supported Rh_4 cluster on bare hex-La2O3(0001), most favorable adsorption geometry found, cluster unreacted with the surface; DFT (PBEsol) (remark: the same calculation in r2SCAN+rVV10 missed its lab check); binding energy per atom against isolated adatoms (positive if bound) 1.25 eV; energy to detach one atom as an isolated adatom 2.45 eV; energy per atom relative to the bulk metal 2.32 eV; binding energy per atom against free atoms (positive if bound) 4.35 eV; energy to split into adsorbed clusters of 2 and 2 atoms 3.07 eV
(101) surface of α-cristobalite SiO2 with 4.9 Q³ silanols/nm², band of the O-H stretch of weakly hydrogen-bonded OH bonded to Si (the higher in wavenumber of 2 such; one mode per cell) at the reacting site after the step O-H* + MoCl5 → O-MoCl4* + HCl, 1.6 nm² per periodic cell; r²SCAN+rVV10 (remark: such values missed their lab check in r2SCAN+rVV10; the product may have lower forms; rough for a hydrogen-bonded group); anharmonic wavenumber (Morse estimate) 3534 cm-1
bond scission in SiH3CH3* to give CH3* and SiH3* on Si-terminated Mo3Si(110) with a pre-existing Br adlayer of 7.4 atoms per nm², slab cell with a surface area of 1.35 nm²; rev-vdW-DF2 (remark: this method missed its lab check on clean surfaces' barriers; the layer rearranges into a higher form than its reference, and a lower one may exist; an adsorbed state may be short-lived); reverse activation barrier from the separately adsorbed products 0.09 eV
beta-Si3N4 (No. 176), Se(N) center, charge -2, spin 1/2, on the N site with 3 Si at a mean 1.74 Å, about C1 symmetry, nucleus: Si with 4 N at 1.71 to 1.74 Å, 3.02 Å from the atom with the most spin; HSE06 hybrid DFT (remark: this charge is never the stable one); net spin on the atom (in its Voronoi cell) 0.018 electrons; net s spin on the atom (in its PAW sphere) 0.006 electrons; net p spin on the atom (in its PAW sphere) 0.008 electrons; net d spin on the atom (in its PAW sphere) 0.002 electrons
bare Rh(111) slab, surface Rh atom (bonded to 9 Rh, and to C and Ru of the adsorbate; 0.2 Å above the adsorbate-free surface's top heavy atom) beside intact adsorbed Ru(EtCp)2, areal coverage of 1.01 per square nanometer; PBEsol ΔSCF on r²SCAN+rVV10 geometries (remark: its lab check passed, but had no case like this; partly dissociated, with a bond stretched by over 18%); core-level Rh 3d5/2 binding energy (from the Fermi level, calibrated to one measured line) 307.17 eV; core-level Rh 3d5/2 binding-energy shift (relative to the substrate's own line) -0.05 eV
La interstitial in a-Ta3N5, +3 charge state, Fermi level at the middle of the gap, averaged over supercells using the most stable site in each; HSE06 on r²SCAN geometries (remark: not checked against measurements; a learned potential made the glass); solution energy (against a free La atom) -10.42 eV
Ge-O bond-breaking reaction in wet etching of Ge silicate by aqueous HF (cluster model GeF3-OSi(OH)3), associative pathway, 3 additional explicit waters, etchant concentration 1 mol/L; ωB97M-V/SMD//B3LYP-D4 (remark: this method missed its lab check; no saddle was found, so a constrained structure stands in for it); electronic energy of the first transition state relative to the separated reactants (Ge-O forms) -36.1 kJ/mol
wurtzite ZnO (No. 186), (Cu(Zn)–Si(Zn)) defect complex, charge +1, C1 symmetry, atom: the defect's Si, with 4 O as neighbours; r2SCAN meta-GGA; on-site force constant (stiffest axis, with all other atoms held) 44.3 eV/Å²; on-site force constant (middle axis, with all other atoms held) 37.9 eV/Å²; on-site force constant (softest axis, with all other atoms held) 36.6 eV/Å²